Formula & System & Theory & Remark & Site-averaged electrostatic potential difference φ_5 − φ_4 (layers indexed bottom to top) [mV] & Electron transfer into layer 5 from the underlying layer 4 [×10¹² cm⁻²] \\
\hline
5-layer stack of WS2 in AbA BcB CaC BcB CbC stacking & stacking order: bottom → top, anions: uppercase & r²SCAN+rVV10 & not checked against measurements & -7.1 & 0.10 \\
a 5-layer stack of WSe2 in AbA BcB CbC AcA CbC stacking & sites lettered from the bottom, anions in capitals & r²SCAN+rVV10 & not checked against measurements & -53.4 & 1.50 \\
5-layer stack of MoS2 in AbA CaC AbA BaB AcA stacking & stacking order: bottom → top, anions: uppercase & r²SCAN+rVV10 & not checked against measurements & -61.7 & 1.79 \\
5-layer stack of BN in Ab Bc Ab Ca Ac stacking & stacking order: bottom → top, anions: uppercase & r²SCAN+rVV10 & not checked against measurements & -27.0 & 0.15 \\